Computed values

| formula | symmetry | case | observed | method | remark | result |
|---|---|---|---|---|---|---|
| cadmoselite (cadmium selenide) | - | (10-10) slab, thickness t = 14.9 Å | - | PBE | doubtful: it includes the strain energy of another functional's geometry | specific surface energy 0.2 J/m² |
| monoclinic CaV2O6 (calcium metavanadate) | C2/m | (1 1 0) slab, thickness t = 13.8 Å | - | r2SCAN | - | CBM depth below vacuum 4.8 eV |
| hexagonal TaSiC2 | P6_3mc | Bi_Si, 1 out of 8 | - | r²SCAN+rVV10 | doubtful: it includes the strain energy of another functional's geometry | substitution energy 3.8 eV |
| tetragonal CuBrI | P-4m2 | Se_Br, 1 out of 8 | - | PBE | - | DOS within ~0.4 eV of E_F 0.951 states/eV per atom |
| marcasite-type FeSe2 | Pnnm | (010) surface, 14.5 Å film | bulk FeSe2 (Pnnm): band gap = 0.9 eV | HSEsol | doubtful | theoretical energy band gap 0.8 eV |
| tetragonal BiCuSeO | P4/nmm | - | band gap = 0.8 eV (ZrCuSiAs type) | HSE03 | - | theoretical maximum bandgap in the neighbourhood of the Fermi energy 1.169 eV; theoretical HOMO-LUMO gap 1.169 eV |
| A-type yttrium(III) oxide | - | (11-20) slab, thickness t = 7.3 Å | bulk Y2O3 (Ia-3): band gap = 5.5 eV | HSE06@PBE | - | theoretical min. direct gap 4.350 eV |
| tetragonal RhCuAl6 | P4/mmm | - | - | PBE | doubtful | DOS within ~0.4 eV of E_F 0.402 states/eV per atom |
| monoclinic ordered Mg0.5Zn0.5Cl2 | C2/m | In_Mg, at +1.6% equibiaxial strain parallel to the (100) plane ({0001} in the hexagonal setting), 1 of every 6 replaced | - | HSE06 | - | theoretical maximum bandgap in the neighbourhood of the Fermi energy 3.176 eV; theoretical HOMO-LUMO gap 1.145 eV; net spin magnetic moment per cell 1 μ_B; max. atomic spin moment m_s 0.340 μ_B |
| t-zirconium oxide | - | (1 0 0) slab, thickness t = 3.6 Å | ZrO2 (phase not stated): electron affinity = 2.07 eV | revTPSS | - | CBM depth below vacuum 2.4 eV |
| Mg2CdZnO4 | P3m1 | - | - | PBE | - | formation enthalpy -1.9 eV atom⁻¹ |
| BN (boron nitride) | - | two-dimensional structure | - | PBE | - | CBM depth below vacuum 1.2 eV |